Calculated properties

At the r2SCAN+rVV10 with HSE06 band edges level, interstitial manganese in tetragonal GaAlSb2 in P-4m2, no. 115 (atomically ordered alloy, growth limit most favourable to defect formation, manganese chemical potential of -0.45 eV measured from the element) (remark: not converged with the cell's size; a lower state may be missing; not checked against measurements) shows a charge-state 0 formation energy (EF at the VB maximum) of 2.45 eV.
According to DD-PBE0 on HSE06 geometries, Ti on Hf's site next to Y on Hf's site in HfO2 in Pca21 (charge 0, spin 1/2, about C1 symmetry, nucleus: Ti with 7 O at 1.88 to 2.29 Å, part of the defect, 2.15 Å from the atom with the most spin) (remark: transition-metal guests' couplings missed their lab check; a lower, rearranged state exists; much of the isotropic part may be the PAW potential's error; the electron may be partly the host's own; the orbital term is left out, and may be large) has a ⁴⁷Ti Fermi contact term a_iso of 3.37 MHz.
At the HSE06 on r2SCAN+rVV10 geometries level, monoclinic (P21/c) Hf0.5Zr0.5O2 with Ba on 6.25% of the cation sites and compensating vacancies on 3.12% of the O sites (clamped to the polar phase's (111) plane at +2% biaxial strain, in its own lowest orientation, one quasi-random Hf15Zr15Ba2O62 cell) (remark: not checked against measurements; the polar phase is strongly distorted) shows an offset of the highest occupied level from that of the polar Pca2_1 film, aligned at the anions of -0.21 eV and a ΔEC relative to the polar Pca21 film (aligned at the anions) of -0.05 eV.
At the LDA on PBEsol geometries level, randomly placed Al vacancies in cubic CoAl in Pm-3m, no. 221 (starting from ferromagnetic order, with defects on 6% of aluminum positions, or 2.8 out of 100 sites in the crystal) shows a mean absolute local magnetic moment of 0.00 μB and a largest local magnetic moment magnitude of 0.16 μB.
At the r2SCAN with half a core hole level, an O atom (neighbours Ga at 1.84 Å (which has 4 O), Ga at 1.89 Å (4 O), Ga at 1.90 Å (4 O)) in amorphous In-Ga-Zn-O (In:Ga:Zn = 1:4:1) (defect-free quenched configuration #8, spectral broadening 1 eV, measured ZnO peak used as the energy calibration standard) (remark: such values missed their lab check; a learned potential made the glass) shows a photon energy at which the O K-edge absorption cross section first reaches 0.25 Mb of 533.38 eV, a center of mass of the O K-edge XAS spectrum between 528 and 548 eV of 539.14 eV, an O K-edge XANES peak energy (peak 1 of 3) of 535.9 eV, an O K-edge XAS peak position (peak 2 of 3) of 539.0 eV and an energy position of peak 3 of 3 in the O K-edge absorption spectrum of 545.0 eV.
At the r2SCAN+rVV10 level, OH adsorbed on α-quartz SiO2(0001) with 9.7 F per nm² (coverage 0.70 per nm², intact) shows a min. d(H···F), H-bond with the adsorbed molecule's O-H as the donor of 1.99 Å and a largest change in O-H bond length on adsorption of 0.003 Å.
At the r2SCAN on HSE06 geometries level, As on N's site next to Ca on Ga's site in wurtzite GaN in P63mc (charge 0, spin 1/2, about C3v symmetry, nucleus: Ca with 4 N at 2.19 to 2.50 Å and 1 As at 2.63 Å, part of the defect, 2.63 Å from the atom with the most spin) (remark: the isotropic part lacks core polarization) shows an a_iso for calcium-43 of -19.8 MHz and an anisotropic ⁴³Ca hyperfine constant b (A∥ = a + 2b) of -5.63 MHz.
According to DFT (r2SCAN), an In atom (bonded to 6 O; 3.81 Å from the defect) at an O vacancy holding two H (charge 0; as two H on metals; the missing O was bonded to 2 In and 2 Zn; nearest metals In at 2.1 Å, Zn at 2.2 Å, Zn at 2.4 Å, In at 2.8 Å and Zn at 3.0 Å) in indium zinc oxide (amorphous, 1 In per 2 Zn) (remark: not checked against measurements; a learned potential made the glass; includes a lasting rearrangement of the glass; with the core hole its sign may differ) has an initial-state chemical shift of the In 1s binding energy from its mean in the defect-free film of -0.17 eV and a defect-induced initial-state shift in the In 1s binding energy of the same atom of -0.21 eV.
According to DFT-PBEsol, P-doped Σ13 (510)[001] symmetric tilt grain boundary in fcc Cu (one impurity atom per 0.98 nm²) (remark: only its sign in r2SCAN was checked against measurements) has a Δ(2γ_int) per solute atom in the Rice-Wang model, solute at its most stable site on either fracture surface (negative = embrittling) of -0.71 eV.
According to PBE0-D3(BJ)/SMD//B3LYP-D4 with no outer waters, the aqueous conversion of [Mn(HNO3)(OH)(H2O)4]²⁺ (octahedral, quintet, ligand bound by 1 O, protonated at O) to [Mn(NO3)(H2O)4]²⁺ (octahedral, quintet, ligand bound by 2 O) (balanced by liquid water; ligand, in any protonation state: nitrate) (remark: not checked against measurements) has a ΔG⦵ at 25 °C of 11.2 kJ mol⁻¹.
According to transition-state theory on RPBE with PBEsol's prefactor, one Sn adatom at the A step of Ru(0001), the step with a square microfacet (remark: the same calculation in r2SCAN+rVV10 missed its lab check on barriers; the prefactor is assumed, and may be tenfold off) has a frequency per pathway of exchange descent at the step edge at 25 °C of 0.24 s⁻¹, a frequency per pathway of exchange descent at the step edge at 100 °C of 88 s⁻¹, a frequency per pathway of exchange descent at the step edge at 250 °C of 75000 s⁻¹ and a frequency per pathway of exchange descent at the step edge at 400 °C of 3.2e+06 s⁻¹.
According to DFT (r2SCAN), Ru-for-Al substitution at the coincidence-site-lattice interface of Al3Sc(111) with O-terminated α-quartz SiO2(0001) (site of lowest segregation energy, one solute atom per 0.87 nm², near-coincidence match of 3:4 surface cells, in-plane rotation 30°, misfit accommodated by straining SiO2 1.7% and 1.7%) (remark: an idealized interface, with no sites tried inside the SiO2; the partner has distorted; a lower structure may exist) has a solute-to-nearest-Al distance for the Ru solute of 2.34 Å and a Voronoi volume of the Ru solute of 15.3 Å3.